First-principles data

C dangling bond (backed by three Si, a C adatom over a second-layer C) near the interface of SiO2 on the polar faces of 4H-SiC, 0.4 Å into the amorphous SiO2 from interface 1, the Si face, (0001), of 4H-SiC against SiO2, Fermi level at the VBM of 4H-SiC, against H2 molecules by HISS (remark: one site in one model; not checked against measurements) → defect formation energy from the H-passivated site, charge state +1 -0.41 eV, defect formation energy from the H-passivated site, charge state 0 2.43 eV, defect formation energy from the H-passivated site, charge state -1 6.22 eV
As dangling bond (backed by one Al, one Ga and one In) near the interface of Al₂O₃ on As-terminated In₀.₅Ga₀.₅As(001), 0.8 Å into the In0.5Ga0.5As from interface 2, the lower As-terminated (001) face of In0.5Ga0.5As against Al2O3, Fermi level at the VBM of In0.5Ga0.5As, against H2 molecules by r2SCAN (remark: one site in one model; the carrier is trapped on other atoms nearby; not checked against measurements) → defect formation energy from the H-passivated site, charge state 0 0.37 eV
O dangling bond (backed by one Si) near the interface of SiO2 on Si(111), depth 4.2 Å in a-SiO₂ from interface 1, Fermi level at the Si valence-band maximum, referenced to H₂ molecules by r2SCAN (remark: one site in one model; the defect moves or rebonds away from this site; not checked against measurements) → defect formation energy from the H-passivated site, charge state +1 0.34 eV
Si dangling bond (backed by three O) near the interface of nitrided SiO2 on Si0.75Ge0.25(110) strained to Si, 6.1 Å into the amorphous SiO2 from interface 1, Fermi level at the VBM of Si0.75Ge0.25, against H2 molecules by r2SCAN (remark: one site in one model; a lower electronic state wasn't relaxed; not checked against measurements) → defect formation energy from the H-passivated site, charge state -1 3.26 eV
Si_3≡Si• defect near the interface of the Al-doped HfO₂/SiO₂/Si(001) stack, 0.7 Å into the Si from interface 4, the lower (001) face of Si against SiO2, Fermi level at the VBM of Si, against H2 molecules by HISS (remark: one site in one model; not checked against measurements) → defect formation energy from the H-passivated site, charge state +1 0.97 eV, defect formation energy from the H-passivated site, charge state 0 1.16 eV, defect formation energy from the H-passivated site, charge state -1 2.47 eV
near-interface Ga dangling bond backed by three N, Si₃N₄ on the polar faces of GaN, in GaN, 0.6 Å from interface 1 (Si₃N₄ on Ga-face GaN(0001)), EF at the GaN VBM, referenced to molecular H₂ by HSE06 (remark: one site in one model; not checked against measurements) → defect formation energy from the H-passivated site, charge state +1 -1.50 eV, defect formation energy from the H-passivated site, charge state 0 1.06 eV, defect formation energy from the H-passivated site, charge state -1 4.17 eV
Ga dangling bond (two As and one O neighbours) near the interface of Al₂O₃ on Ga-terminated GaAs(001), 0.7 Å into the GaAs from interface 1, the upper cation-terminated (001) face of GaAs against Al2O3, Fermi level at the VBM of GaAs, against H2 molecules by r2SCAN (remark: one site in one model; not checked against measurements) → defect formation energy from the H-passivated site, charge state +1 0.07 eV, defect formation energy from the H-passivated site, charge state 0 0.85 eV, defect formation energy from the H-passivated site, charge state -1 1.76 eV
•N≡Al3 center near the interface of Al₂O₃ on Al₀.₂₅Ga₀.₇₅N(0001), in Al₀.₂₅Ga₀.₇₅N, 1.3 Å from interface 2 (Al₂O₃ on N-face Al₀.₂₅Ga₀.₇₅N(0001̄)), EF at the Al₀.₂₅Ga₀.₇₅N VBM, referenced to molecular H₂ by HSE06 (remark: one site in one model; not checked against measurements) → defect formation energy from the H-passivated site, charge state +1 1.89 eV, defect formation energy from the H-passivated site, charge state 0 2.56 eV, defect formation energy from the H-passivated site, charge state -1 4.06 eV
•N≡Ga3 center near the interface of Al₂O₃ on GaN(0001), in GaN, 1.2 Å from interface 2 (Al₂O₃ on N-face GaN(0001̄)), EF at the GaN VBM, referenced to molecular H₂ by HISS (remark: one site in one model; not checked against measurements) → defect formation energy from the H-passivated site, charge state 0 2.56 eV, defect formation energy from the H-passivated site, charge state -1 4.28 eV
singly coordinated O bonded to one Al near the a-Al₂O₃/monolayer WSe₂ interface, 1.2 Å into the amorphous Al2O3 from interface 2, Fermi level at the VBM of monolayer WSe2, against H2 molecules by HSE06+D3(BJ) (remark: one site in one model; the defect moves or rebonds away from this site; not checked against measurements) → defect formation energy from the H-passivated site, charge state -1 1.64 eV
Si•(Si₂Ge) dangling bond near the HfO₂/SiO₂/Si₀.₇₅Ge₀.₂₅(001) interface with the Si₀.₇₅Ge₀.₂₅ held to the Si in-plane lattice, 0.5 Å into the Si0.75Ge0.25 from interface 1, the upper (001) face of Si0.75Ge0.25 against SiO2, Fermi level at the VBM of Si0.75Ge0.25, against H2 molecules by HISS (remark: one site in one model; not checked against measurements) → defect formation energy from the H-passivated site, charge state +1 1.30 eV, defect formation energy from the H-passivated site, charge state 0 1.26 eV, defect formation energy from the H-passivated site, charge state -1 2.15 eV
a Ge dangling bond (backed by three O) near the interface of GeO2 on Ge(001), 3.6 Å into the amorphous GeO2 from interface 2, Fermi level at the VBM of Ge, against H2 molecules by r2SCAN (remark: one site in one model; not converged with the cell's size; not checked against measurements) → defect formation energy from the H-passivated site, charge state +1 1.36 eV
near-interface N dangling bond with three Ga back bonds for SiO₂ on polar-oriented GaN, in GaN, 1.0 Å from interface 2 (SiO₂ on N-face GaN(0001̄)), EF at the GaN VBM, referenced to molecular H₂ by HISS (remark: one site in one model; not checked against measurements) → defect formation energy from the H-passivated site, charge state 0 2.69 eV, defect formation energy from the H-passivated site, charge state -1 4.79 eV
2Si+1Al-backed N dangling-bond trap near Si₃N₄ on polar-face Al₀.₂₅Ga₀.₇₅N, 1.1 Å into the amorphous Si3N4 from interface 1, the metal face, (0001), of Al0.25Ga0.75N against Si3N4, Fermi level at the VBM of Al0.25Ga0.75N, against H2 molecules by HISS (remark: one site in one model; not checked against measurements) → defect formation energy from the H-passivated site, charge state -1 3.85 eV
Si3≡C• dangling bond near the Al₂O₃/4H-SiC(0001) interface, 1.1 Å into the 4H-SiC from interface 2, the C face, (000-1), of 4H-SiC against Al2O3, Fermi level at the VBM of 4H-SiC, against H2 molecules by r2SCAN (remark: one site in one model; not checked against measurements) → defect formation energy from the H-passivated site, charge state 0 1.82 eV, defect formation energy from the H-passivated site, charge state -1 2.76 eV
dangling bond on an N atom bonded to two Si, near the Si₃N₄–Si(001) interface, depth 0.1 Å in a-Si₃N₄ from interface 2, Fermi level at the Si valence-band maximum, referenced to H₂ molecules by HSE06 (remark: one site in one model; not checked against measurements) → defect formation energy from the H-passivated site, charge state +1 3.35 eV, defect formation energy from the H-passivated site, charge state 0 2.47 eV, defect formation energy from the H-passivated site, charge state -1 2.53 eV